First-principles data

- AuZn2Pd in P4/mmm: HSE06 hybrid DFT density of states N(E) averaged over approximately EF ± 0.2 eV 0.245 states/eV per atom, mean Fermi speed 12.45 10⁵ m/s
- orthorhombic TaNb2VN4 in Pmm2, 9 GPa: PET-MAD-S 1.6 (machine-learned potential) (remark: without LO-TO splitting) top zone-centre optical mode 715 cm-1
- rhombohedral FeCoNi3 in R3m, 4 GPa: BEEF-vdW theoretical electronic band gap 0.00 eV
- trigonal Rh5Co in P-3m1, +0.5% biaxial strain parallel to (0001): GGA-PBEsol average of the two in-plane principal stresses (tension taken as positive) 3.076 GPa
- orthorhombic Cu3Co4Ni5 in Pmm2: PET-OMat-S (machine-learned potential) lowest zone-center optical phonon frequency (negative if imaginary) 101.7 cm-1
- Ti3W3Al2C4 in P3m1, +0.8% uniaxial strain along [0001]: GGA-PBEsol density of states N(E) averaged over approximately EF ± 0.4 eV 0.384 states/eV per atom, strain energy per atom 0.719 meV atom⁻¹, applied uniaxial stress (σ > 0 for tension) 2.505 GPa
- PbGe2Si5 in Pmm2, at 2 GPa: B1WC theoretical Eg^dir 0.799 eV, median photon energy hν for optical transitions 4.260 eV
- Fe2Co2Al3Si in P4/mmm, +2% uniaxial strain along [001], other dimensions held: GGA-PBEsol net spin moment 0.11 μB per atom
- tetragonal LiSc2CSn in P4/mmm: GGA-PBEsol density of states N(E) averaged over approximately EF ± 0.2 eV 0.402 states/eV per atom
- Pb2TiBiSe6 in R-3: PET-OMat-S (machine-learned potential) incompressibility 36 GPa
- monoclinic CoPtIr2Si4 in Pm: r2SCAN meta-GGA density of states N(E) averaged over approximately EF ± 0.2 eV 0.214 states/eV per atom
- InN in P63/mmc: GFN1-xTB (tight binding) total energy with respect to the R3m structure 368.2 meV atom⁻¹